Calculated properties

Task: estimate the r2SCAN result for Ca2MnWN4 (Pmn2_1, No. 31).
Answer: cohesive energy with spin-orbit coupling 5.30 eV/atom

Task: estimate the r2SCAN result for V6WAl (Amm2, No. 38).
Answer: cohesive energy with spin-orbit coupling 4.98 eV/atom

Task: estimate the r2SCAN result for M-LiTa3O8.
Answer: cohesive energy with spin-orbit coupling 6.94 eV/atom

Q: What does r2SCAN+rVV10 give for C14H12Cl2N2O2Os (C2/c, No. 15)?
A: The cohesive energy with spin-orbit coupling is 5.16 eV/atom.

Q: What does r2SCAN give for Ca4Ta2O9 (P2_1/c, No. 14)?
A: The cohesive energy with spin-orbit coupling is 6.60 eV/atom.

Q: What does r2SCAN give for CuMg2Ta2O8 (C2/c, No. 15)?
A: The cohesive energy with spin-orbit coupling is 6.16 eV/atom.

Q: What does r2SCAN give for K2NaIrF6 (Fm-3m, No. 225)?
A: The cohesive energy with spin-orbit coupling is 3.99 eV/atom.

Task: estimate the r2SCAN result for HfVRhAl (F-43m, No. 216).
Answer: cohesive energy with spin-orbit coupling 5.63 eV/atom

Task: estimate the r2SCAN result for RuIrF6 (R-3, No. 148).
Answer: cohesive energy with spin-orbit coupling 3.93 eV/atom

Task: estimate the r2SCAN result for Ca2AlTaO6 (P4mm, No. 99).
Answer: cohesive energy with spin-orbit coupling 6.49 eV/atom

Q: What does r2SCAN give for Hf2ON2 (C2, No. 5)?
A: The cohesive energy with spin-orbit coupling is 7.28 eV/atom.

Q: What does r2SCAN+rVV10 give for OsO2F3 (Pc, No. 7)?
A: The cohesive energy with spin-orbit coupling is 4.32 eV/atom.

Task: estimate the r2SCAN result for ScTiIrO6 (P-31c, No. 163).
Answer: cohesive energy with spin-orbit coupling 6.01 eV/atom

Q: What does r2SCAN give for LiTaO3 (P4mm, No. 99)?
A: The cohesive energy with spin-orbit coupling is 6.37 eV/atom.

Task: estimate the r2SCAN result for ZrTa(PO4)3 (R3c).
Answer: cohesive energy with spin-orbit coupling 6.22 eV/atom

Task: estimate the r2SCAN+rVV10 result for C18H14Cl2N2Pt (C2/c).
Answer: cohesive energy with spin-orbit coupling 5.19 eV/atom

Q: What does r2SCAN+rVV10 give for ScTaS4 (C2/m, No. 12)?
A: The cohesive energy with spin-orbit coupling is 5.57 eV/atom.

Task: estimate the r2SCAN result for K2OsO2Cl4 (I4/mmm, No. 139).
Answer: cohesive energy with spin-orbit coupling 3.73 eV/atom

Task: estimate the r2SCAN result for La12Ru2Pt5 (C2/m).
Answer: cohesive energy with spin-orbit coupling 5.17 eV/atom

Q: What does r2SCAN give for Rb3TaF8 (P63mc)?
A: The cohesive energy with spin-orbit coupling is 4.78 eV/atom.

Task: estimate the r2SCAN result for Rb3WH7 (Fmm2, No. 42).
Answer: cohesive energy with spin-orbit coupling 2.56 eV/atom

Task: estimate the r2SCAN result for Y2WO6 (P2_12_12_1, No. 19).
Answer: cohesive energy with spin-orbit coupling 6.94 eV/atom

Task: estimate the r2SCAN+rVV10 result for C32H34Cl4O6W2 (P-1, No. 2).
Answer: cohesive energy with spin-orbit coupling 4.85 eV/atom

Task: estimate the r2SCAN result for θ-TaN (P-6m2, No. 187).
Answer: cohesive energy with spin-orbit coupling 7.48 eV/atom
Measurements on TaN (hexagonal, P-62m) find a cohesive energy of 7.8 eV per atom (atomization enthalpy at 298 K, thermochemical cycle).